Task: estimate the r²SCAN+rVV10 result for orthorhombic Y3SbSe (space group Pnma, no. 62).
Answer: Y 4d PDOS at E_F (states/eV/Y atom) 0.71, Sb 5s PDOS at E_F (states/eV/Sb atom) 0.012, Sb 5p PDOS at E_F (states/eV/Sb atom) 0.064 and Se 4p PDOS at E_F (states/eV/Se atom) 0.068

Task: estimate the r2SCAN meta-GGA result for tetragonal Ir2VGa (space group I4/mmm, no. 139).
Answer: Ir 5d PDOS at E_F (states/eV/Ir atom) 0.36, V 3d PDOS at E_F (states/eV/V atom) 1.22, Ga 4s PDOS at E_F (states/eV/Ga atom) 0.021 and Ga 4p PDOS at E_F (states/eV/Ga atom) 0.14

Task: estimate the r2SCAN meta-GGA result for orthorhombic MgPtZn2 (space group Pnma, no. 62).
Answer: Pt 5d PDOS at E_F (states/eV/Pt atom) 0.14 and Zn 3d PDOS at E_F (states/eV/Zn atom) 0.008

Q: What does r2SCAN meta-GGA give for orthorhombic YScIr2Ge4 (space group Immm, no. 71)?
A: The Y 4d PDOS at E_F (states/eV/Y atom) is 0.46, the Sc 3d PDOS at E_F (states/eV/Sc atom) is 0.43, the Ir 5d PDOS at E_F (states/eV/Ir atom) is 0.31, the Ge 4s PDOS at E_F (states/eV/Ge atom) is 0.021 and the Ge 4p PDOS at E_F (states/eV/Ge atom) is 0.19.

Task: estimate the r2SCAN meta-GGA result for tetragonal Mg2Ir2AgZn5 (space group P4/mbm, no. 127).
Answer: Ir 5d PDOS at E_F (states/eV/Ir atom) 0.25, Ag 4d PDOS at E_F (states/eV/Ag atom) 0.030 and Zn 3d PDOS at E_F (states/eV/Zn atom) 0.007

Task: estimate the r²SCAN+rVV10 result for CsScAmSe5 (space group Cmcm).
Answer: Sc 3d PDOS at E_F (states/eV/Sc atom) 0.080, Am 6d PDOS at E_F (states/eV/Am atom) 0.095, Am 5f PDOS at E_F (states/eV/Am atom) 1.21 and Se 4p PDOS at E_F (states/eV/Se atom) 0.24

Q: What does r2SCAN meta-GGA give for hexagonal ZrNi2Al3 (space group P6/mmm, no. 191)?
A: The Zr 4d PDOS at E_F (states/eV/Zr atom) is 0.64, the Ni 3d PDOS at E_F (states/eV/Ni atom) is 0.42 and the Al 3p PDOS at E_F (states/eV/Al atom) is 0.22.

Q: What does r2SCAN meta-GGA give for tetragonal ordered Sc2PSe0.5S0.5 (space group I-4m2, no. 119)?
A: The Sc 3d PDOS at E_F (states/eV/Sc atom) is 0.63, the P 3p PDOS at E_F (states/eV/P atom) is 0.066, the Se 4p PDOS at E_F (states/eV/Se atom) is 0.059 and the S 3p PDOS at E_F (states/eV/S atom) is 0.053.

Q: What does r2SCAN meta-GGA give for hexagonal AlZr4N3 (space group P6_3/mmc, no. 194)?
A: The Al 3p PDOS at E_F (states/eV/Al atom) is 0.14, the Zr 4d PDOS at E_F (states/eV/Zr atom) is 0.38 and the N 2p PDOS at E_F (states/eV/N atom) is 0.066.

Q: What does r2SCAN meta-GGA give for Y6Co2Sb (space group Immm)?
A: The Y 4d PDOS at E_F (states/eV/Y atom) is 0.56, the Co 3d PDOS at E_F (states/eV/Co atom) is 0.34, the Sb 5s PDOS at E_F (states/eV/Sb atom) is 0.011 and the Sb 5p PDOS at E_F (states/eV/Sb atom) is 0.070.

Q: What does r2SCAN meta-GGA give for delta-Ga (space group R-3m)?
A: The Ga 4s PDOS at E_F (states/eV/Ga atom) is 0.096 and the Ga 4p PDOS at E_F (states/eV/Ga atom) is 0.24.

Task: estimate the r2SCAN meta-GGA result for orthorhombic PdPtCu4 (space group Cmcm, no. 63).
Answer: Pd 4d PDOS at E_F (states/eV/Pd atom) 0.24, Pt 5d PDOS at E_F (states/eV/Pt atom) 0.30 and Cu 3d PDOS at E_F (states/eV/Cu atom) 0.13